DFT results

According to DD-PBE0 on HSE06 geometries, Ir on Si's site in alpha-quartz SiO2 [P3221] (charge +2, spin 1/2, about C2 symmetry, nucleus: O with 2 Si at 1.59 to 1.64 Å, 3.36 Å from the atom with the most spin, mean of 2 alike) has an isotropic ¹⁷O hyperfine constant A_iso of -0.21 MHz, an anisotropic part b of the ¹⁷O hyperfine interaction (A∥ = a_iso + 2b) of -1.10 MHz, an eQV_zz/h at the ¹⁷O nucleus of -5.34 MHz and a net unpaired spin inside the atomic Voronoi polyhedron of 0.004 electrons. According to transition-state theory on r²SCAN+rVV10, the reaction O-H* + HfI4 → O-HfI3* + HI on a-WO₃ with 4.1 OH/nm² (W native oxide model) (lateral cell area 1.46 nm², under 10 Pa of gas) (remark: not checked against measurements; one patch of a glass that a learned potential made) has an Arrhenius activation energy of the gaseous product's desorption step, 250 °C of 0.30 eV, a log₁₀ of the Arrhenius prefactor for desorption of the gaseous reaction product, in s⁻¹, at 250 °C of 14.5 and a log10 of the desorption rate constant of the gaseous product in s⁻¹ at 250 °C of 11.7. According to RPBE ΔSCF on r²SCAN+rVV10 geometries, a C atom (bonded to F, and to O and Ir of the surface) of intact adsorbed CF on O-covered Ir(111) (0.25 ML, fcc sites, 2×2) (at a coverage of 0.98/nm²) (remark: not checked against measurements; at best metastable, as a reacted form is lower; a bond of the surface opens) has a ΔBE(C 1s) vs. C bonded to 4 H in gas-phase CH₄, after adding the work function Φ of the adsorbate-free surface of 1.68 eV. According to one-shot HSE06 on r²SCAN+rVV10 orbitals and geometries, a free-standing (011) film of 6 cation layers cut from polar orthorhombic (Pca21) HfO2 (polar axis c, bare) (remark: this method missed its lab check; it may have no barrier to the lower form; only metastable; the k-mesh can miss a band edge) has an E_vac − E_VBM(bulk) at the positive polar surface of 6.77 eV and an ionization energy (IE) from the bulk VBM at the face with negative polarization charge of 8.09 eV. At the r2SCAN level, vacancy-mediated nickel diffusion in Cu [Fm-3m] (substituting for Cu, as a complex with a vacant Cu site) shows a net atomic charge of Ni from Bader analysis, lowest-energy state of -0.08 e, a local magnetic moment on Ni in the most stable configuration of 0.0 μ_B, a defect relaxation volume in the ground state of -4.9 Å3 and a d_min(Ni-Cu) in the lowest-energy configuration of 2.51 Å. At the HSE06 on r²SCAN+rVV10 geometries level, planar layered-hexagonal AlN, constrained flat (epitaxially strained to the (0001) plane of the wurtzite phase at +1% biaxial strain) (remark: this method missed its lab check) shows a calculated VBM–CBM gap of 4.97 eV. According to HSE06, a Si vacancy near the interface of pseudomorphic Si0.75Ge0.25 on Si(001) (2.0 Å into the Si from interface 1, at a site bonded to 4 Si) (remark: one site in one model; a nearby site is lower; a lower state of another sort isn't counted; this method missed its lab check) has an energy of the -1/-2 charge transition level above the valence-band maximum of silicon of 0.87 eV and a distance of the (-1/-2) trap level below EC of Si of 0.25 eV. At the rev-vdW-DF2 level, Cu self-diffusion along the coherent interface of Cu(111) with two sheets of h-BN (lattices matched 1:1 by surface cells, in-plane rotation 0°, BN lattice strained to fit by 0.7% and 0.7%) (remark: the same calculation in r2SCAN missed its lab check; an idealized interface) shows a vacancy formation energy of Cu of 0.84 eV and an E_f(Cu_i) of 1.18 eV. At the DD-PBE0 on HSE06 geometries level, interstitial N in alpha-Al2O3 [R-3c] (charge +1, spin 1, about C1 symmetry, nucleus: O with 1 N at 1.26 Å and 2 Al at 1.86 to 2.16 Å, 1.26 Å from the atom with the most spin) (remark: a lower, rearranged state exists; the ground state is unsure) shows an isotropic ¹⁷O hyperfine constant A_iso of -28.9 MHz, an anisotropic part b of the ¹⁷O hyperfine interaction (A∥ = a_iso + 2b) of 27.0 MHz, an eQV_zz/h at the ¹⁷O nucleus of -6.54 MHz and a net unpaired spin inside the atomic Voronoi polyhedron of 0.554 electrons. According to r²SCAN on r²SCAN+rVV10 geometries, the reaction Si-Si + H2O → Si-OH + H-Si of one molecule with one Si-Si bond in a-SiO_x with x = 1.75 (simulation cell: Si₄₀O₇₀) (lowest identified by screening such bonds) (remark: barely checked against measurements; the glass is a bond-switching model; probably about 0.2 eV too low, to judge by coupled cluster on molecules) has a TS energy (relative to the isolated molecule and bare glass) of 1.72 eV. At the r²SCAN+rVV10 level, W_2 cluster on monolayer WSe₂ (minimum-energy piled-up or vertical arrangement) shows a r_min(W-W) within the cluster of 2.18 Å, a nearest-neighbor distance to a surface Se atom of 2.59 Å, a Bader net charge on the supported cluster (positive = electron-deficient) of 0.37 e, a net Hirshfeld spin moment of the cluster of 0.8 μ_B and a cluster–support adhesion energy, E_adh (gas-phase cluster fixed in the adsorbed geometry as reference, positive for binding) of 1.61 eV. At the RPBE ΔSCF on r²SCAN+rVV10 geometries level, a Ta atom (in Cl4Ta; bonded to 4 Cl, and to 2 Ru and 2 Al of the surface) of reacted TaCl5 (split into Cl4Ta (on Al and Ru) and Cl (on Al and Ru)) on clean (110) surface of RuAl (at a coverage of 1.00/nm²) (remark: its lab check passed, but had no case like this; its calibration, in a metal, may not carry over; other products may be lower; less sure for a transition metal in a compound) shows a Ta 4f7/2 BE (vs. EF, one-point calibration to experiment) of 24.06 eV. At the B2GP-PLYP-D3(BJ)//ωB97X-D3(BJ) level, the gas-phase ion-pair formation e⁻ + ZnEt2(thf) → ZnEt(thf)⁺ + C2H5⁻ + e⁻ (thf: tetrahydrofuran) (remark: not checked against measurements) shows a 0 K thermochemical threshold energy of 7.97 eV. According to PBEsol on HSE06 geometries, an O vacancy with added H (charge +1; 0.4 Å into the amorphous HfO2 from the interface; nearest its centre are H at 0.0 Å, O at 1.0 Å and O at 1.8 Å) in a stack of non-crystalline HfO₂ layer over a non-crystalline In₃GaZn₂O₈ underlayer (remark: atoms' shifts narrowly missed their lab check; one small model of the interface; atoms move off their sites; the passivant doesn't stay bonded at the defect) has an initial-state contribution to the defect-induced Hf 4f binding-energy shift of an atom 2.5 Å from the defect's center of 0.43 eV, an initial-state contribution to the defect-induced Hf 4f binding-energy shift of an atom 2.8 Å from the defect's center of 0.24 eV, an initial-state contribution to the defect-induced Zn 2p binding-energy shift of an atom 3.1 Å from the defect's center of 0.83 eV, a defect-induced ΔEB(O 1s) (initial state, one atom 3.1 Å from the defect center, lower of 2 distinct values there) of 0.06 eV, a defect-induced O 1s XPS binding energy shift in the initial-state approximation for the one atom of the higher-valued of 2 types located 3.1 Å from the center of the defect of 0.18 eV and an initial-state contribution to the defect-induced In 3d binding-energy shift of an atom 3.1 Å from the defect's center of 0.13 eV. At the RPBE-D3(0) on r²SCAN+rVV10 geometries level, one Si atom on free-standing monolayer h-BN with a single N vacancy (the relaxed defect's two sides differ, and one is called the upper, where it lands from above) shows a total spin moment Ms of 1 μ_B. According to LDA on r²SCAN+rVV10 geometries, a free-standing (111) slab of nonpolar orthorhombic (Pbcn) Hf₀.₅Zr₀.₅O₂ with 4 cation layers (Miller indices referred to a 4.9 × 5.7 × 5.2 Å cell, alternating Hf and Zr planes, clean surface) (remark: not checked against measurements; it may have no barrier to the lower form; only metastable) has a γ_surf (mean of both faces) of 1.51 J/m^2, a relative energy with the bulk monoclinic (P21/c) phase set to zero of 762.5 meV per cation and an abs. face-to-face vacuum-level offset of 0.11 eV. According to B2GP-PLYP-D3(BJ)//ωB97X-D3(BJ), the electron-induced cleavage of a free Ni(CO)₃(PF₃) molecule into neutral Ni(CO)₃, the PF₃⁺ fragment ion and 2 outgoing electrons (remark: not checked against measurements) has a 0 K thermochemical threshold energy of 12.85 eV. According to harmonic transition-state theory on optB88-vdW//rev-vdW-DF2, the bond-breaking step CHCO* → CHC* + O* on oxygen-precovered ruthenium (0001), 11.8 O nm⁻² (surface cell area 1.02 nm²) (remark: the same calculation in rev-vdW-DF2 missed its lab check on clean surfaces' barriers; an adsorbed state may be short-lived) has a log10 of the forward rate constant in s⁻¹ at 200 °C of -15.4, a log10 of the forward rate constant in s⁻¹ at 300 °C of -10.7 and a log10 of the forward rate constant in s⁻¹ at 400 °C of -7.3. According to LAK on r²SCAN geometries, an In atom (neighbours O at 2.02, 2.10, 2.11, 2.20 and 2.27 Å; nearest metal Ga at 3.17 Å; 5.28 Å from the defect) at an O vacancy (charge +1; the missing O was bonded to 1 In and 2 Ga; nearest metals Ga at 2.1 Å, Ga at 2.5 Å, In at 2.6 Å, In at 3.3 Å and Ga at 3.3 Å) in amorphous In-Ga oxide (In:Ga = 2:1) (remark: a learned potential made the glass; it may ionize in a larger cell; this form is never the stable one in HSE06) has a Ns↑ − Ns↓ in the atom's PAW sphere of 0.007 electrons, an atomic p spin population (PAW sphere) of 0.002 electrons and an atomic d spin population ρd within the PAW radius of 0.000 electrons. According to harmonic transition-state theory on r²SCAN+rVV10//rev-vdW-DF2, the CH₂CHCH₂* + O* → CH₂CCH₂* + OH* step on the (321) surface of Mo (remark: the same calculation in rev-vdW-DF2 missed its lab check on barriers) has a log10 of the forward rate constant in s⁻¹ at 200 °C, per site at unit coverages of -3.9, a log10 of the forward rate constant in s⁻¹ at 300 °C, per site at unit coverages of -1.0, a log10 of the forward rate constant in s⁻¹ at 400 °C, per site at unit coverages of 1.0 and a log10 kb (s⁻¹ per site, unit coverages) at 300 °C of 4.1. At the r2SCAN level, V on Al's site at the antiphase boundary on (110) in IrAl [Pm-3m] (fault vector 1/2[1-11], slid laterally off the ideal configuration) shows a μ(V) far from the fault of 1.77 μ_B. According to LAK on r²SCAN geometries, an O atom (bonded to 3 In; 3.27 Å from the defect) at an O vacancy holding two H (charge 0; as two H on metals; the missing O was bonded to 2 In and 1 Zn; nearest metals In at 2.1 Å, In at 2.5 Å, Zn at 2.5 Å, Zn at 2.6 Å and Zn at 3.7 Å) in a-InGaZnO₄ at a low density of 4.75 g/cm³ (remark: such values missed their lab check; a learned potential made the glass) has a ¹⁷O quadrupole coupling constant (C_Q) of 4.74 MHz. According to LAK on r²SCAN geometries, an O atom (bonded to 3 In; 2.63 Å from the defect) at interstitial H (charge -1; as H on metal; nearest metals In at 1.9 Å, In at 2.1 Å, In at 3.0 Å, Zn at 3.3 Å and Ga at 3.6 Å) in amorphous In-Ga-Zn oxide (In:Ga:Zn = 4:2:3) (remark: such values missed their lab check; a learned potential made the glass; usually not the lowest form at this charge) has a ¹⁷O quadrupole coupling constant (C_Q) of 4.20 MHz. At the r²SCAN with HSE06 band edges level, a substitutional copper impurity at the zirconium site in monoclinic ZrO₂ [P2₁/c] (remark: less sure for a partly filled d or f shell; the host's gap may be too narrow; this method missed its lab check) shows a transition level ε(2−/3−) measured from the VBM of 3.97 eV and a transition level ε(2−/3−) measured down from the CBM of 1.23 eV.